First-principles data

BaBe₂N₂ (I4/mcm, no. 140), neutral Be interstitial (Beᵢ), 30-atom supercell by HSE -> calculated widest DOS gap near the Fermi level EF 0.484 eV, calculated HOMO-LUMO energy gap ΔEHL 0.000 eV
AgCl₆Cs₂Pb (I4/m, no. 87), Br substitutional on Cl (BrCl) (site 1 of 2), 1 out of 18 by GGA-PBEsol -> length of lattice vector a 7.508 Å, c-axis lattice parameter 10.66 Å, average distance from the impurity site to the 2 nearest atoms 2.748 Å, atomic volume change ΔΩ/Ω0 0.872 %